Simulation summary

SrNiBN (P4/nmm) was studied in r2SCAN, where its field gradient Vzz (Sr) equals 5.19 ×10²¹ V/m², its field gradient's asymmetry (Sr) equals 0.00, its quadrupole coupling size (Sr) equals 38.3 MHz, its highest NQR line (Sr) equals 6.38 MHz, its field gradient Vzz (Ni) equals 2.41 ×10²¹ V/m² and its field gradient's asymmetry (Ni) equals 0.00.
Within r2SCAN+U, CaCdFeF6 (P4_2nm) is found to have a field gradient Vzz (Ca) of 2.71 ×10²¹ V/m², a field gradient's asymmetry (Ca) of 0.21, a quadrupole coupling size (Ca) of 2.68 MHz, a highest NQR line (Ca) of 0.571 MHz, a field gradient Vzz (Cd) of 6.37 ×10²¹ V/m² and a field gradient's asymmetry (Cd) of 0.34.
NaBrF2 (P63/mmc) was studied in r2SCAN, where its field gradient Vzz (Na) equals 1.13 ×10²¹ V/m², its field gradient's asymmetry (Na) equals 0.00, its quadrupole coupling size (Na) equals 2.85 MHz, its highest NQR line (Na) equals 1.43 MHz, its field gradient Vzz (Br) equals 159 ×10²¹ V/m² and its field gradient's asymmetry (Br) equals 0.00.
Within r2SCAN+U, Tl2NiAsF6 (P-1) is found to have a field gradient Vzz (As) of -42.9 ×10²¹ V/m², a field gradient's asymmetry (As) of 0.01, a quadrupole coupling size (As) of 323 MHz and a highest NQR line (As) of 161 MHz.
Within r2SCAN, HfTa5Ru6 (Cmmm) is found to have a field gradient Vzz (Hf) of 2.98 ×10²¹ V/m², a field gradient's asymmetry (Hf) of 0.93, a quadrupole coupling size (Hf) of 243 MHz and a highest NQR line (Hf) of 47.2 MHz.
Within r2SCAN+rVV10, TlSO2Br (Pmmn) is found to have a field gradient Vzz (Tl) of 7.75 ×10²¹ V/m², a field gradient's asymmetry (Tl) of 0.94, a field gradient Vzz (S) of -16.9 ×10²¹ V/m², a field gradient's asymmetry (S) of 0.52, a quadrupole coupling size (S) of 28.3 MHz and a highest NQR line (S) of 14.8 MHz.
Within r2SCAN, Mg3IrGa3Ge2 (P-62m) is found to have a field gradient Vzz (Mg) of -1.11 ×10²¹ V/m², a field gradient's asymmetry (Mg) of 0.12, a quadrupole coupling size (Mg) of 5.32 MHz, a highest NQR line (Mg) of 1.59 MHz, a field gradient Vzz (Ga) of -5.61 ×10²¹ V/m² and a field gradient's asymmetry (Ga) of 0.81.
AgBiGeTe3 (Imm2) was studied in r2SCAN+rVV10, where its field gradient Vzz (Ag) equals -1.97 ×10²¹ V/m², its field gradient's asymmetry (Ag) equals 0.11, its field gradient Vzz (Bi) equals 3.90 ×10²¹ V/m², its field gradient's asymmetry (Bi) equals 0.52, its quadrupole coupling size (Bi) equals 39.8 MHz and its highest NQR line (Bi) equals 6.48 MHz.
Sr2Rh4GaGe3 (P-4m2) was studied in r2SCAN, where its field gradient Vzz (Sr) equals 1.00 ×10²¹ V/m², its field gradient's asymmetry (Sr) equals 0.18, its quadrupole coupling size (Sr) equals 7.36 MHz, its highest NQR line (Sr) equals 1.22 MHz, its field gradient Vzz (Ga) equals -1.90 ×10²¹ V/m² and its field gradient's asymmetry (Ga) equals 0.00.
Within r2SCAN+rVV10, Rb2ZnCl4 (Pnma) is found to have a field gradient Vzz (Zn) of 0.92 ×10²¹ V/m², a field gradient's asymmetry (Zn) of 0.79, a quadrupole coupling size (Zn) of 2.71 MHz and a highest NQR line (Zn) of 0.742 MHz.
Within r2SCAN, Sc2Ti3Sn4 (P2_1/c) is found to have a field gradient Vzz (Sc) of 1.15 ×10²¹ V/m², a field gradient's asymmetry (Sc) of 0.85, a quadrupole coupling size (Sc) of 6.10 MHz and a highest NQR line (Sc) of 1.21 MHz.
Within r2SCAN, ordered HfAs0.5P0.5 (R3m) is found to have a field gradient Vzz (As) of 0.56 ×10²¹ V/m², a field gradient's asymmetry (As) of 0.00, a quadrupole coupling size (As) of 4.22 MHz, a highest NQR line (As) of 2.11 MHz, a field gradient Vzz (P) of 0.89 ×10²¹ V/m² and a field gradient's asymmetry (P) of 0.00.
Sr3Ca12Al (P4/mmm) was studied in r2SCAN, where its field gradient Vzz (Al) equals 1.03 ×10²¹ V/m², its field gradient's asymmetry (Al) equals 0.00, its quadrupole coupling size (Al) equals 3.64 MHz and its highest NQR line (Al) equals 1.09 MHz.
CaLaMg2Sn2 (P-3m1) was studied in r2SCAN, where its field gradient Vzz (Ca) equals -0.99 ×10²¹ V/m², its field gradient's asymmetry (Ca) equals 0.00, its quadrupole coupling size (Ca) equals 0.973 MHz, its highest NQR line (Ca) equals 0.208 MHz, its field gradient Vzz (La) equals -2.71 ×10²¹ V/m² and its field gradient's asymmetry (La) equals 0.00.
Pt3B (P222_1) was studied in r2SCAN, where its field gradient Vzz (B) equals 0.57 ×10²¹ V/m², its field gradient's asymmetry (B) equals 0.55, its quadrupole coupling size (B) equals 0.563 MHz and its highest NQR line (B) equals 0.295 MHz.
Within r2SCAN, HoRuGa3 (Pm-3m) is found to have a field gradient Vzz (Ru) of 2.96 ×10²¹ V/m², a field gradient's asymmetry (Ru) of 0.00, a quadrupole coupling size (Ru) of 32.9 MHz and a highest NQR line (Ru) of 9.88 MHz.